Task: estimate the r2SCAN result for Al₃Zn₂Mg (No. 71).
Answer: absorption of a small sphere in water (400 to 700 nm) 5.5 μm²/μm³ and absorption of a small sphere in water (700 to 1350 nm) 2.8 μm²/μm³

Q: What does r2SCAN give for Au₂Mg₃Sc (No. 26)?
A: The absorption of a small sphere in water (400 to 700 nm) is 18 μm²/μm³ and the absorption of a small sphere in water (700 to 1350 nm) is 4.1 μm²/μm³.

Q: What does r2SCAN give for Ag2GaAl2 (P-3m1)?
A: The absorption of a small sphere in water (400 to 700 nm) is 5.1 μm²/μm³ and the absorption of a small sphere in water (700 to 1350 nm) is 1.2 μm²/μm³.

Task: estimate the r2SCAN result for InAuPtZr (No. 216).
Answer: absorption of a small sphere in water (400 to 700 nm) 17 μm²/μm³ and absorption of a small sphere in water (700 to 1350 nm) 5.7 μm²/μm³

Task: estimate the r2SCAN result for ScCo4Ga3 (P4/mmm).
Answer: absorption of a small sphere in water (400 to 700 nm) 13 μm²/μm³ and absorption of a small sphere in water (700 to 1350 nm) 5.3 μm²/μm³

Q: What does r2SCAN give for Ir₄Sr₃Ge₄ (No. 217)?
A: The absorption of a small sphere in water (400 to 700 nm) is 17 μm²/μm³ and the absorption of a small sphere in water (700 to 1350 nm) is 7.8 μm²/μm³.

Q: What does r2SCAN give for Sn₃Sc (No. 63)?
A: The absorption of a small sphere in water (400 to 700 nm) is 12 μm²/μm³ and the absorption of a small sphere in water (700 to 1350 nm) is 3.1 μm²/μm³.

Q: What does r2SCAN give for Ir₃Ru₃V₂ (No. 6)?
A: The absorption of a small sphere in water (400 to 700 nm) is 5.2 μm²/μm³ and the absorption of a small sphere in water (700 to 1350 nm) is 2.7 μm²/μm³.

Q: What does r2SCAN give for Y2RhAl3 (R-3m)?
A: The absorption of a small sphere in water (400 to 700 nm) is 20 μm²/μm³ and the absorption of a small sphere in water (700 to 1350 nm) is 4.8 μm²/μm³.

Task: estimate the r2SCAN result for MgAg2Zn2 (P4/mbm).
Answer: absorption of a small sphere in water (400 to 700 nm) 9.5 μm²/μm³ and absorption of a small sphere in water (700 to 1350 nm) 3.2 μm²/μm³

Task: estimate the r2SCAN result for ordered MgIn₂.₅Ga₀.₅ (No. 63).
Answer: absorption of a small sphere in water (400 to 700 nm) 4.6 μm²/μm³ and absorption of a small sphere in water (700 to 1350 nm) 1.3 μm²/μm³

Task: estimate the r2SCAN result for Sn₄Au₃AgSr₂ (No. 115).
Answer: absorption of a small sphere in water (400 to 700 nm) 21 μm²/μm³ and absorption of a small sphere in water (700 to 1350 nm) 6.7 μm²/μm³

Task: estimate the r2SCAN result for ZrNi2Pt (P4/mmm).
Answer: absorption of a small sphere in water (400 to 700 nm) 7.1 μm²/μm³ and absorption of a small sphere in water (700 to 1350 nm) 1.6 μm²/μm³

Task: estimate the r2SCAN result for AgTi₃C (No. 63).
Answer: absorption of a small sphere in water (400 to 700 nm) 18 μm²/μm³ and absorption of a small sphere in water (700 to 1350 nm) 5.5 μm²/μm³

Q: What does r2SCAN give for AcIrZn (P63/mmc)?
A: The absorption of a small sphere in water (400 to 700 nm) is 14 μm²/μm³ and the absorption of a small sphere in water (700 to 1350 nm) is 5.5 μm²/μm³.

Q: What does r2SCAN give for Zn₉Ni₂Hf₃ (No. 71)?
A: The absorption of a small sphere in water (400 to 700 nm) is 18 μm²/μm³ and the absorption of a small sphere in water (700 to 1350 nm) is 4.8 μm²/μm³.

Task: estimate the r2SCAN result for Rh₂Ru (No. 139).
Answer: absorption of a small sphere in water (400 to 700 nm) 5.8 μm²/μm³ and absorption of a small sphere in water (700 to 1350 nm) 1.4 μm²/μm³

Q: What does r2SCAN give for CuHf₄C₂ (No. 63)?
A: The absorption of a small sphere in water (400 to 700 nm) is 18 μm²/μm³ and the absorption of a small sphere in water (700 to 1350 nm) is 6.4 μm²/μm³.

Q: What does r2SCAN give for NbGe (P212121)?
A: The absorption of a small sphere in water (400 to 700 nm) is 12 μm²/μm³ and the absorption of a small sphere in water (700 to 1350 nm) is 4.0 μm²/μm³.

Q: What does r2SCAN give for Ga₂Au₅Ag₅ (No. 12)?
A: The absorption of a small sphere in water (400 to 700 nm) is 24 μm²/μm³ and the absorption of a small sphere in water (700 to 1350 nm) is 2.0 μm²/μm³.

Q: What does r2SCAN give for Hf₅Si₃ (No. 140)?
A: The absorption of a small sphere in water (400 to 700 nm) is 15 μm²/μm³ and the absorption of a small sphere in water (700 to 1350 nm) is 7.0 μm²/μm³.

Task: estimate the r2SCAN result for W₅Sb₄ (No. 87).
Answer: absorption of a small sphere in water (400 to 700 nm) 11 μm²/μm³ and absorption of a small sphere in water (700 to 1350 nm) 5.2 μm²/μm³

Task: estimate the r2SCAN result for PtNi₂Cr (No. 119).
Answer: absorption of a small sphere in water (400 to 700 nm) 11 μm²/μm³ and absorption of a small sphere in water (700 to 1350 nm) 3.7 μm²/μm³

Q: What does r2SCAN give for Ba2InZrO6 (P4/mmm)?
A: The absorption of a small sphere in water (400 to 700 nm) is 1.0 μm²/μm³ and the absorption of a small sphere in water (700 to 1350 nm) is 22 μm²/μm³.